With rev-vdW-DF2, we obtain for SiH2I2(ads) → SiHI2(ads) + H(ads) on Si-terminated NiSi2(111), CH2CHCH2-precovered at 5.2 nm⁻² (1.15 nm² cell) (remark: this method missed its lab check on clean surfaces' barriers; the surface itself rearranges; the layer rearranges into a higher form than its reference, and a lower one may exist; the layer has a lower arrangement that the search missed; the search may have missed a lower arrangement of the layer; the barrier may be too low, as DFT didn't follow the whole path) a reverse activation barrier from the separately adsorbed products of 1.07 eV. Calculations on N2O adsorbed on Si(111), with one Cl on each top Si atom (coverage 0.87 per nm², intact) with r²SCAN+rVV10 (remark: not checked against measurements) yield an adsorption energy (negative if bound) of -0.15 eV. With DFT-r2SCAN, we obtain for a Si dangling bond (backed by three O) with added O near the interface of SiO2 on Si(110) (4.3 Å into the amorphous SiO2 from interface 2) (remark: one site in one model; the site was built around H, so may be tight; a lower structure may be missing; not checked against measurements) a passivation reaction energy (negative if exothermic) exchanging atoms with O2 molecules (Fermi level at mid-gap of Si) of -2.90 eV and a passivation reaction energy (negative if exothermic) from H2O, releasing H2 (Fermi level at mid-gap of Si) of -0.42 eV. Calculations on a free-standing (101) film of 6 cation layers cut from tetragonal (P42/nmc) Hf0.5Zr0.5O2 (indexed on a 3.6 × 3.6 × 5.2 Å cell, Hf and Zr in alternate planes, bare, doped with 1 Ca for Hf and 1 O vacancy per 45 Å² cell, dopants in the second cation layer) with LDA on r²SCAN+rVV10 geometries (remark: the same calculation in r2SCAN+rVV10 missed its lab check; the doped film is only metastable; the doped film is only metastable with the dopants in the middle; includes a rearrangement of a face with the dopants in the middle) yield a segregation energy from the film's middle (negative if favorable) of -0.878 eV per Ca. With DFT-HSE06, we obtain for the point defect Cr_Ti in tetragonal SrTiO3 (charge -1, spin 3/2, about C1 symmetry, nucleus: Ti with 6 O at 1.91 to 2.02 Å, 3.88 Å from the atom with the most spin, mean of 3 alike) (remark: hardly checked against measurements for such a metal; some of the distortion may be the host's own; its structure isn't quite that of the measured centre) a principal ⁴⁷Ti hyperfine value (smallest in size) of 0.82 MHz, a principal ⁴⁷Ti hyperfine value (middle in size) of 0.87 MHz, a principal ⁴⁷Ti hyperfine value (largest in size) of 0.89 MHz and a core-polarization part of the isotropic ⁴⁷Ti hyperfine coupling of 0.17 MHz. With DFT-HSE06, we obtain for the (Lu_Hf–F_O) defect complex in monoclinic HfO2 (charge -1, spin 1/2, on the O site with 3 Hf at a mean 2.08 Å, about C1 symmetry, nucleus: Hf with 7 O at 2.04 to 2.24 Å, 3.53 Å from the atom with the most spin) (remark: hardly checked against measurements for such a metal; the orbital term is left out, and may be large; the isotropic part lacks core polarization) an isotropic ¹⁷⁷Hf hyperfine coupling a of 12.3 MHz and an axial ¹⁷⁷Hf hyperfine coupling b (A∥ = a + 2b) of -0.35 MHz. Calculations on an ordered monolayer of the amine C4H11N (R-NH2 → RNH2*, R = butyl) on clean titanium (0001) surface (4.49 molecules per nm², 1 per cell) with r²SCAN+rVV10 on rev-vdW-DF2 geometries (remark: this kind of calculation missed its lab check; r2SCAN+rVV10's magnetism here may be an artefact; such changes were mostly too negative; without spin, though the layer may be magnetic) yield a change in work function on coating of -2.91 eV. Calculations on an F atom (bonded to Mo, and to Zn of the surface; one of 2 alike) of intact adsorbed MoF6 on fluorinated ZnO(10-10) (wurtzite) with F at 11.9 per nm² (coverage 0.75 per nm²) with HSE06 ΔSCF on r²SCAN+rVV10 geometries (remark: not checked against measurements; the surface is metastable, as it has a lower form; partly dissociated, with a bond stretched by over 18%; at best metastable, as a reacted form is lower; a bond of the surface opens) yield a core-level F 1s binding-energy shift (relative to F bonded to Mo in gaseous MoF6) of -1.43 eV. With collision-limit rate theory on ωB97M-V//ωB97X-D3(BJ), we obtain for gas-phase ligand exchange between ZrH3Cl and AlH3 to form ZrH4 and AlH2Cl (remark: not checked against measurements; no saddle was found, and the real rate may be far lower; the pair may be trapped as a complex) a log10 of an upper bound on the rate constant in cm³ molecule⁻¹ s⁻¹ (100 °C, high-pressure limit) of -17.7, a log10 of an upper bound on the rate constant in cm³ molecule⁻¹ s⁻¹ (200 °C, high-pressure limit) of -16.0, a log10 of an upper bound on the rate constant in cm³ molecule⁻¹ s⁻¹ (300 °C, high-pressure limit) of -14.8 and a log10 of an upper bound on the rate constant in cm³ molecule⁻¹ s⁻¹ (400 °C, high-pressure limit) of -14.0. With B3LYP-D4/C-PCM, we obtain for Ti–O bond cleavage in Ti(OH)2F-OTi(OH)3 (a cluster model of TiO2) by HF in aqueous solution (3 further explicit waters, etchant at 1 mol/L, a path on which the metal first binds the new group) (remark: this method missed its lab check; the metal has fewer neighbors than in many solids, so may react far more easily than its film; the metal may hold too few waters; ωB97M-V's barriers on metals are below measured ones; forms with a further bridge, which can be much lower, were left out) a Gibbs energy rise at 25 °C (between the two points that set ωB97M-V's barrier) of 37.1 kJ/mol. With DFT-r2SCAN, we obtain for an O atom (bonded to 4 Zn; 3.05 Å from the defect) at an O vacancy (charge +2; the missing O was bonded to 2 In and 2 Zn; nearest metals Zn at 2.2 Å, In at 2.5 Å, Zn at 2.6 Å, In at 2.6 Å and Zn at 3.3 Å) in amorphous In-Zn oxide (In:Zn = 1:2) (remark: such values missed their lab check; a learned potential made the glass) a quadrupole coupling C_Q of ¹⁷O of -3.05 MHz and a field-gradient asymmetry η of 0.76. With DD-r²SCAN, we obtain for Cu on Ga's site next to Sn on Ga's site in zinc-blende GaAs (F-43m) (in its lowest form at each charge) a relaxation volume (charge -1, Fermi level at the valence band top) of 6.1 Å³, a relaxation volume (charge -1, Fermi level at the conduction band bottom) of -12.1 Å³, a slope of the formation energy with tensile biaxial strain in the (001) plane (charge -1, Fermi level at the valence band top, minimum over orientations) of -34 meV/%, a slope of the formation energy with tensile biaxial strain in the (001) plane (charge -1, Fermi level at the valence band top, maximum over orientations) of -31 meV/%, a slope of the formation energy with tensile strain under uniaxial stress along [110] (charge -1, Fermi level at the valence band top, minimum over orientations) of -18 meV/% and a slope of the formation energy with tensile strain under uniaxial stress along [110] (charge -1, Fermi level at the valence band top, maximum over orientations) of -15 meV/%. With RPBE//r²SCAN+rVV10, we obtain for the reaction OH(surface) + 1/2 Br2(g) → Br(surface) + 1/2 O2(g) + 1/2 H2(g) on AlN(10-10), with one OH on each top Al and one H on each top N, after replacing 1.1 OH per nm² by Br (0.93 nm² cell) (remark: not checked against measurements; the starting surface has a lower form) a mean reaction energy (from zero up to this coverage) of 1.83 eV. Calculations on the point defect Cd_C in NbC (Fm-3m) with DFT-r2SCAN yield a Bader charge of Cd of -0.44 e, a magnetic moment of Cd of 0 μB, a relaxation volume of 15.8 Å³, a shortest Cd-Nb distance of 2.53 Å and a shortest Cd-C distance of 3.18 Å. With DFT-r2SCAN, we obtain for the point defect F_i in HfC (Fm-3m) (most stable site, F takes a site of C and pushes that atom out, F next to 6 Hf and 1 C, host C displaced off the lattice sites) a Bader charge of F of -0.87 e and a Bader volume of F of 10.1 Å³. With r²SCAN+rVV10, we obtain for fluorinated MgO(111), with 13.1 bridging F per nm², after adsorbing 6.6 HF per nm² (0.92 nm² cell) (remark: a rebuilt layer, which a real surface needn't reach) a mean Bader charge before the modification (lifted surface Mg bonded to 2 F of the added atoms) of 1.76 e, a mean Bader charge after the modification (lifted surface Mg bonded to 2 F of the added atoms) of 1.79 e, a mean length of the intact back bonds to F, O before the modification (lifted surface Mg bonded to 2 F of the added atoms) of 1.983 Å and a mean length of the intact back bonds to F, O after the modification (lifted surface Mg bonded to 2 F of the added atoms) of 2.045 Å. Calculations on Zn_Hf near the a-HfO2/a-InGaZnO4 interface (2.6 Å into the amorphous HfO2 from interface 2, at a site bonded to 6 O) with DFT-r2SCAN (remark: one site in one model; a metastable level in HSE06; the glass itself may hold the carrier; includes a wider rearrangement of the stack; involves a charge at which the stack's own anions bond to each other; not converged with the cell's size; the same calculation in HSE06 missed its lab check) yield a transition level above valence band of amorphous InGaZnO4 (+1/0) of 0.87 eV. Calculations on the (Ta_Zr–Cl_O) defect complex in monoclinic ZrO2 (charge -1, spin 1/2, on the O site with 3 Zr at a mean 2.09 Å, about C1 symmetry, nucleus: Zr with 7 O at 2.07 to 2.30 Å, 3.39 Å from the atom with the most spin) with DFT-HSE06 (remark: hardly checked against measurements for such a metal; this charge is never the stable one; the isotropic part is numerically unsure by about 3 MHz; the isotropic part lacks core polarization) yield an isotropic ⁹¹Zr hyperfine coupling a of -6.89 MHz. Calculations on Al0.75Sc0.25N:Mg,Hf (4.17 and 4.17 cat%, respectively), layered hexagonal structure with the layers fixed flat (stress-free, one quasi-random Al32Sc12Hf2Mg2N48 cell) with r²SCAN+rVV10 yield a volume per cation site of 21.76 Å³ and a c/a ratio of 1.251. Calculations on B-doped Au Σ5 (210)[001] symmetric tilt grain boundary (fcc) (one solute atom per 0.76 nm²) with DFT-r2SCAN (remark: not checked against measurements) yield a free-surface segregation energy from an interstitial site in bulk Au (negative if bound) (solute left where the cleavage finds it) of -0.84 eV. Calculations on gaseous CrO(OH) (name: hydroxooxochromium) with binary-encounter-Bethe (BEB) theory on G0W0 levels//ωB97X-D3(BJ) (remark: not checked against measurements) yield a total electron-impact ionization cross section at 70 eV of 7.29 Å², a total electron-impact ionization cross section at 100 eV of 7.50 Å², a total electron-impact ionization cross section at 200 eV of 6.58 Å², a total electron-impact ionization cross section at 500 eV of 4.22 Å² and a total electron-impact ionization cross section at 1000 eV of 2.66 Å². Calculations on non-polar orthorhombic (Pbcn) Hf0.5Zr0.5O2 with Zn on 3.12% of the cation sites and W on 3.12% of the cation sites (stress-free, one quasi-random Hf15Zr15ZnWO64 cell) with r²SCAN+rVV10 yield a volume per cation site of 36.40 Å³. With ωB97M-V/SMD//B3LYP-D4, we obtain for the aqueous cleavage of the Si-C bond of Si(OH)3-CH3 (a cluster model of a low-k organosilicate) by water (2 further explicit waters, in pure water, direct path with no adduct) (remark: this method missed its lab check) an electronic energy of the reactant complex relative to the separated reactants of -43.6 kJ/mol, an electronic energy of the transition state relative to the separated reactants (Si-O forms, Si-C breaks and 3 H transfers) of 156.8 kJ/mol and an electronic energy of the product complex relative to the separated reactants of -121.6 kJ/mol. Calculations on the gas-phase ligand exchange Co(Me-amd)2 + Al(CH3)3 → Co(Me-amd)(CH3) + Al(Me-amd)(CH3)2 (Me-amd: N,N'-dimethylacetamidinate) with ωB97M-V//ωB97X-D3(BJ) yield a Eckart tunneling factor at the highest transition state (100 °C) of 1, a Eckart tunneling factor at the highest transition state (200 °C) of 1, a Eckart tunneling factor at the highest transition state (300 °C) of 1 and a Eckart tunneling factor at the highest transition state (400 °C) of 1. With DFT-HSE06, we obtain for Si_Hf near the a-HfO2/a-In3GaZn2O8 interface (6.2 Å into the amorphous HfO2 from interface 1, at a site bonded to 6 O, Fermi level at the VBM of amorphous In3GaZn2O8, against Si and hcp Hf) (remark: one site in one model; a hybrid's energy for a metal is a doubtful reference; not checked against measurements) a formation energy (charge 0) of 2.95 eV. With optB88-vdW//rev-vdW-DF2, we obtain for the dissociation of adsorbed HCOOH to adsorbed HCO and OH on the Ir(111) surface with CH2CHCH2 preadsorbed at a coverage of 2.9 nm⁻² (1.03 nm² cell) (remark: not checked against measurements) a reaction energy (each species adsorbed separately) of 0.01 eV. Calculations on an O atom (bonded to 2 In, 1 Ga and 1 Zn; 2.98 Å from the defect) at interstitial H (charge -1; as a hydroxyl; nearest metals In at 2.6 Å, In at 2.6 Å, Ga at 2.7 Å, Ga at 2.8 Å and Ga at 3.0 Å) in amorphous oxide with a metal composition of In:Ga:Zn = 1:2:1 with DFT-r2SCAN (remark: not checked against measurements; a learned potential made the glass; metals trap two of the electrons, and in HSE06 such forms are almost never as stable as charge +1; includes a lasting rearrangement of the glass; without the cell's charged background, about 0.2 eV higher per unit of positive charge; with the core hole its sign may differ) yield an initial-state O 1s binding-energy shift (relative to its element's mean in the defect-free film) of 0.02 eV and an initial-state O 1s binding-energy shift (relative to the same atom without the defect) of 0.21 eV. Calculations on the ligand transfer F* + SiBr4 → Br* + SiFBr3, which hands Br to a top Li atom (originally bonded to 5 F) on LiF(100) (1.18 nm² cell) with r²SCAN+rVV10 (remark: this method missed its lab check on barriers; the saddle may be that of another motion) yield an activation barrier (from the adsorbed state) of 0.90 eV, a transition-state energy (relative to the separated reactants) of 0.45 eV, a reverse barrier (from the adsorbed products) of 1.18 eV and an overall barrier (largest rise from any state to a later one, desorption included) of 0.90 eV. With ωB97X-D3(BJ), we obtain for the gas-phase adduct of Ta(CH3O)3Cl2 with CH3OH preceding protonolysis to Ta(CH3O)4Cl and HCl (singlet) an entropy at 298 K and 1 bar relative to the separated reactants of -154.5 J/(mol K) and a total Hirshfeld charge on the first reactant's atoms of -0.21 e. With rev-vdW-DF2//r²SCAN+rVV10, we obtain for the etch step (*N)2(*NH)SiF + HF(g) + H2O(g) → (*N)2SiF2 + *NH2 + H2O(g) (HF breaking the Si-N back bond (to *NH), with H2O as the proton's relay) on amorphous Si3N4 with 4.3 NH2 and 4.3 NH per nm² (at the Si that starts bonded to F at 1.61, N at 1.70, N at 1.78 and N at 1.82 Å, whose 1.70 Å bond breaks, 1.16 nm² cell) (remark: not checked against measurements; its edge-sharing tetrahedra may be unusually reactive; one patch of a glass that a learned potential made; one site of one small amorphous model; the surface is metastable, as it has a lower form) a reaction energy (from the separated reactants to the separated products) of 1.08 eV. Calculations on the gas-phase dissociative electron attachment e⁻ + Zr(NMe2)3(O2CH) → Zr(NMe2)3 + O2CH⁻ with ωB97M-V//ωB97X-D3(BJ) (remark: not checked against measurements) yield a thermochemical threshold energy at 0 K of 2.28 eV. Calculations on polar orthorhombic (Pca21) ZrO2 with Zn on 6.25% of the cation sites and W on 6.25% of the cation sites (stress-free, one quasi-random Zr28Zn2W2O64 cell, lowest unconstrained path found for polarization reversal in 32 formula units) with HSE06 on r²SCAN+rVV10 geometries (remark: not checked against measurements) yield a switching barrier of 7.2 meV per formula unit.